Computed values

crystal; space group; case; method; remark; result
zinc-blende ZnS; F-43m; Eu on Zn's site; hybrid DFT (HSE06); -; emission width at 300 K (electron capture at charge +1) 0.35 eV
cesium tetrathioarsenate; Pnma, orthorhombic; holmium at the cesium position, Wyckoff 8d, x = 0.04, y = 0.54, z = 0.3; r2SCAN+rVV10 with HSE06 band edges; further charges may be stable; emission width at 300 K (hole capture at charge +1) 0.56 eV